Calculated properties

* Nb1 P3 Ta2 (#187): LDA (remark: doubtful: it includes the strain energy of another functional's geometry) formation energy from the elements -1.04 eV/atom
* alpha-silver antimony disulfide (#15): PBE formation energy from the elements -0.20 eV/atom; vs experimental value: AgSbS2 (phase not stated): formation enthalpy = -103 kJ/mol (298 K, EMF)
* ScB12 (scandium dodecaboride) (#225): PBE (remark: doubtful: it includes the strain energy of another functional's geometry) formation energy from the elements -0.21 eV/atom
* NaPbSi (P63/mmc): LDA (remark: doubtful: it includes the strain energy of another functional's geometry) formation energy from the elements 0.14 eV/atom
* Cd2 S1 Te6 Zn5 (#160): PBE+D3 (remark: doubtful: it includes the strain energy of another functional's geometry) formation energy from the elements -0.42 eV/atom
* Ag2 In2 Si1 (#8): PET-OMAD-S (machine-learned potential) formation energy from the elements 0.16 eV/atom
* Cd1 Mg1 O4 Sn2 (#6): r2SCAN formation energy from the elements -1.62 eV/atom
* BaCaYNbO6 (F-43m): PBE formation energy from the elements -3.02 eV/atom
* Co1 Ge4 Ni1 Pt2 (#6): r2SCAN formation energy from the elements -0.36 eV/atom
* As1 Ga3 P2 (#44): PET-OMAD-S+D3(BJ) (machine-learned potential) formation energy from the elements -0.34 eV/atom
* La2 Mg17 (#166): r2SCAN+SOC (remark: doubtful: it includes the strain energy of another functional's geometry) formation energy from the elements -0.09 eV/atom
* Ca2NH (dicalcium nitride hydride) (#164): PBEsol formation energy from the elements -0.79 eV/atom